First-principles data

Formula; Space group; Case; experiment; Theory; Remark; Result
AgCuIn2Bi2; F222; -; -; DFT (PBEsol); -; DOS near EF (about ±0.2 eV) 0.381 states/eV per atom
trigonal barium niobium bismuth oxide (BaNbBiO₆); P312, no. 149; -; -; hybrid DFT (HSE06); -; "C33 85.00 GPa; C44 27.38 GPa; VRH Poisson's ratio 0.327; longitudinal acoustic velocity (polycrystalline average) 4.590 km/s; polycrystalline transverse sound velocity 2.328 km/s; θD from the mean sound velocity 305.0 K"
cubic Mg-Zr-Ir-In compound MgZrIrIn; F4̄3m, no. 216; -; -; DFT (r2SCAN); without LO-TO splitting; highest-frequency Γ mode without LO–TO splitting 293 cm⁻¹
tetragonal Ti-Mn-Fe compound Ti₃Mn₂Fe; P4/mmm, no. 123; biaxial ε∥ = -3%, (001) plane; -; DFT (r2SCAN); doubtful; lowest zone-center optical phonon frequency (negative if imaginary) 79.01 cm⁻¹
trigonal indium scandium molybdenum oxide (InScMo₂O₈); P3̄m1, no. 164; -; -; DFT (r2SCAN); -; cell volume per atom 18 A^3/atom
tetragonal Ca-Sc-Ta-Cu compound CaScTaCu₂; I4̄m2, no. 119; -; -; HISS; doubtful: it relaxed to a cell whose proportions differ from the given one's by over 8%; cell volume per atom 21 A^3/atom
diamond (C); -; +2.4% axial strain in the [111] direction; unstrained C (diamond, Fd-3m): highest zone-centre phonon 1332 cm⁻¹ (single crystal, Raman); DFT (PBEsol); without LO-TO splitting; highest-frequency Γ mode without LO–TO splitting 1304 cm⁻¹
tetragonal Pt-Pd-Cd compound PtPd₂Cd; P4/mmm, no. 123; -; -; PET-OMAD-S (machine-learned potential); -; B0 174 GPa
trigonal HfZr₂Se₃Te₃; P31m, no. 157; -; -; r²SCAN+D3(BJ); -; "D_calc 6.420 g/cc; nearest-neighbor distance averaged over all atoms 2.742 Å; cell parameter a 6.717 Å; lattice constant c 6.491 Å; average distance d_avg from Zr to the 6 nearest atoms 2.797 Å; average distance d_avg from Hf to the 6 nearest atoms 2.774 Å"
monoclinic zirconium tin bromide (ZrSnBr₈); P2, no. 3; -; -; MACE-MPA-0+D3(BJ) (machine-learned potential); without LO-TO splitting; highest-frequency Γ mode without LO–TO splitting 276 cm⁻¹
Ag2HgSiSeTe3; Cm; -; -; hybrid DFT (HSE06); -; lowest zone-center optical phonon frequency (negative if imaginary) 24.29 cm⁻¹
CaAl2S4; R-3m; -; -; MACE-MPA-0+D3(BJ) (machine-learned potential); -; lowest zone-center optical phonon frequency (negative if imaginary) 57.32 cm⁻¹
cubic lithium lutetium ruthenium hydride (LiLuRuH₆); F4̄3m, no. 216; -; -; HSEsol+SOC; -; calculated bandgap 4.0 eV
tetragonal strontium rhodium germanide (SrRhGe₃); I4mm, no. 107; 5 GPa; -; SevenNet-0 (machine-learned potential); -; cell volume per atom 20 A^3/atom
rhombohedral Rh-Cu compound Rh₂Cu₃; R3̄m, no. 166; biaxial ε∥ = +1.5%, (0001) plane; -; DFT (PBEsol); -; "DOS near EF (about ±0.2 eV) 0.893 states/eV per atom; energy relative to the unstrained structure 7.036 meV/atom; mean biaxial stress (tension positive) 5.655 GPa"
Zr5TiSn2; I4/mmm; +4.5% shear strain between [001] and [110]; -; DFT (r2SCAN); without LO-TO splitting; highest-frequency Γ mode without LO–TO splitting 208 cm⁻¹